Simulation summary

r2SCAN+rVV10 predicts that one triplet O2 molecule in Ta2O5 glass (at one cell's bottleneck, in a ring of 6 Ta and 6 O atoms, centred 1.8 Å from the nearest atom of the undisturbed glass, closest contact O to O 2.25 Å) (remark: a learned potential made the glass; bonds of the glass change; the search can miss sites where the gas takes an electron or reacts; the barrier is only a lower bound for its path; one of the path's saddles is unconfirmed, so the barrier may be too low; a lower path may be missing) has a length of the hop over the barrier of 2.1 Å, a largest net move of an atom of the glass in the hop over the barrier of 1.3 Å, a barrier of that single hop from its shallower side (at coarser settings) of 0.65 eV and a barrier of that single hop from its deeper side (at coarser settings) of 1.77 eV. r2SCAN+rVV10 gives one NH3 molecule in GeO2 glass (at one cell's bottleneck, in a ring of 11 Ge and 11 O atoms, centred 1.67 Å from the nearest atom of the undisturbed glass, closest contact H to O 2.16 Å) (remark: a learned potential made the glass; a lower path may be missing) a length of the hop over the barrier of 1.7 Å, a largest net move of an atom of the glass in the hop over the barrier of 0.9 Å, a barrier of that single hop from its shallower side (at coarser settings) of 0.40 eV and a barrier of that single hop from its deeper side (at coarser settings) of 0.59 eV. r2SCAN+rVV10 gives one He atom in borosilicate glass with four B to 15 Si (modelled as Si30B8O72) (at one cell's bottleneck, in a ring of 8 Si and 8 O atoms, centred 2.14 Å from the nearest atom of the undisturbed glass, closest contact He to O 2.36 Å) (remark: the glass is a bond-switching model) a length of the hop over the barrier of 6.0 Å, a largest net move of an atom of the glass in the hop over the barrier of 0.1 Å, a barrier of that single hop from its shallower side (at coarser settings) of 0.21 eV and a barrier of that single hop from its deeper side (at coarser settings) of 0.25 eV. r2SCAN+rVV10 gives one H2 molecule in In2O3 glass (at one cell's bottleneck, in a ring of 3 In and 3 O atoms, centred 1.81 Å from the nearest atom of the undisturbed glass, closest contact H to O 1.71 Å) (remark: a learned potential made the glass; for the intact gas, which may also react with the glass; the barrier is only a lower bound for its path) a length of the hop over the barrier of 2.8 Å, a largest net move of an atom of the glass in the hop over the barrier of 0.4 Å, a barrier of that single hop from its shallower side (at coarser settings) of 0.01 eV and a barrier of that single hop from its deeper side (at coarser settings) of 1.78 eV.